{"compound": "TiVInC", "space_group": "P6₃mc, no. 186", "system": "(112̄0) slab, 7.6 Å thick layer", "method": "N12", "remark": "doubtful: it includes the strain energy of another functional's geometry", "E_surf [J m-2]": 2.4}
{"compound": "CaAg₂In", "space_group": "Fm3̄m, no. 225", "system": "(110) slab, 4.9 Å thick layer", "method": "HSEsol", "remark": "doubtful", "workfunction [eV]": 3.1}
{"compound": "Y₄RuNi₃", "space_group": "P4/mmm, no. 123", "system": "(110) slab, 4.7 Å thick layer", "method": "HSE06", "electronic DOS in a window of about ±0.2 eV centered on the Fermi energy [states/eV per atom]": 0.613}
{"compound": "Ca₄N₂ClI", "space_group": "R3̄m, no. 166", "method": "PET-OMAD-S (machine-learned potential)", "lowest q = 0 optical phonon frequency ν_opt (minus sign if imaginary) [1/cm]": 68.74}
{"compound": "CsLiI₂", "space_group": "P4/nmm, no. 129", "method": "rev-vdW-DF2", "remark": "without LO-TO splitting", "highest Γ-point phonon frequency [1/cm]": 335}
{"compound": "Au₃AgSn₂", "space_group": "Cmcm, no. 63", "method": "r2SCAN", "cell volume per atom [Å³/atom]": 22}
{"compound": "Mg₅Au₃", "space_group": "I4/mcm, no. 140", "method": "r2SCAN+SOC", "electronic DOS in a window of about ±0.4 eV centered on the Fermi energy [states/eV per atom]": 0.255}
{"compound": "Ta₃Mo", "space_group": "I4/mmm, no. 139", "method": "EAM (force field)", "cell volume per atom [Å³/atom]": 17}
{"compound": "Ta7NbN4", "space_group": "P3m1", "system": "neutral Ta interstitial, 48-atom cell, from the pure elements", "method": "PBEsol", "defect formation energy [eV]": 9.2}
{"compound": "Mg₅GaSn", "space_group": "P4/mmm, no. 123", "system": "Ga_Sn⁰ defect, 28 atoms per supercell", "method": "HSEsol", "electronic DOS in a window of about ±0.4 eV centered on the Fermi energy [states/eV per atom]": 0.253}
{"compound": "CrB-type zirconium monosilicide", "system": "Pt_Si defect, 1-in-12 replacement", "method": "HSE06", "substitution energy [eV]": -0.2}
{"compound": "CuPN₂", "space_group": "I4̄2d, no. 122", "system": "W_Cu defect, 1-in-8 replacement", "method": "r2SCAN+D3(BJ)", "remark": "doubtful", "calculated largest gap near EF [eV]": 1.131}
{"compound": "SrS2O6", "space_group": "R3", "system": "sheet, 2 layers", "method": "r2SCAN+D3(BJ)", "calculated bandgap [eV]": 6.2}
{"compound": "Ca₅CoO₆", "space_group": "C2/m, no. 12", "method": "r2SCAN", "lattice parameter along the a axis [angstrom]": 5.754, "b [angstrom]": 9.995, "lattice constant c [angstrom]": 5.750}
{"compound": "A15 Nb₃Bi", "method": "r2SCAN", "lattice parameter along the a axis [angstrom]": 5.352, "experiment": "a = 5.32 Å (A15)"}
{"compound": "Ca₉TeSe₂C₉", "space_group": "P6̄2m, no. 189", "method": "PBEsol", "formation enthalpy [eV/atom]": -0.6}